| compound | symmetry | observed | functional | formation energy [eV per atom] |
|---|---|---|---|---|
| Nb7Ir6 | R-3m | - | r2SCAN meta-GGA | -0.5 |
| Np2CaRb3O9 | P-3m1 | - | r2SCAN meta-GGA | -2.7 |
| HgAg2Cs2Cl6 | R-3m | - | r2SCAN+rVV10 | -1.3 |
| GaNbP2O12S | Cc | - | r2SCAN meta-GGA | -2.2 |
| In5Ni2La | Immm | - | r2SCAN meta-GGA | -0.4 |
| GaIr4Sc5 | P4/mmm | - | r2SCAN meta-GGA | -1.0 |
| YBa2O3Br | P4/nmm | - | r2SCAN meta-GGA | -3.2 |
| AlMgLiH6 | P42nm | AlMgLiH6 (P321): formation enthalpy -186.4 kJ/mol | r2SCAN meta-GGA | -0.2 |
| Rh2LaBaSb2 | P-3m1 | - | r2SCAN+rVV10 | -0.9 |
| IrRuTaSc | F-43m | - | r2SCAN meta-GGA | -0.7 |
| AuAt | C2/m | - | r2SCAN+rVV10 | 0.1 |
| FeBaLi3N3 | R-3 | - | r2SCAN meta-GGA | -0.6 |
| Ga3KFr2F12 | R-3m | - | r2SCAN meta-GGA | -3.0 |
| AlFe3Ge | R-3m | - | r2SCAN meta-GGA | -0.1 |
| V2CoRb2O7 | P-421m | - | r2SCAN+U | -2.3 |
| Zn3Rh2Ca | P6/mmm | - | r2SCAN meta-GGA | -0.5 |
| PbHgCs2 | Cmcm | - | r2SCAN meta-GGA | -0.3 |
| spinel CdYb2Se4 | - | - | r2SCAN+rVV10 | -1.5 |
| InRaP | Pnma | - | r2SCAN+rVV10 | -0.9 |
| In2Au3Ba | Cmcm | - | r2SCAN meta-GGA | -0.6 |
| Ba6P2NF3 | C2/m | - | r2SCAN+rVV10 | -2.2 |
| NbTaNa2Se4 | P-6m2 | - | r2SCAN meta-GGA | -1.1 |
| PdRh4Ni | P4/mmm | - | r2SCAN meta-GGA | 0.1 |
| SnK2Br4 | P21212 | - | r2SCAN+rVV10 | -1.5 |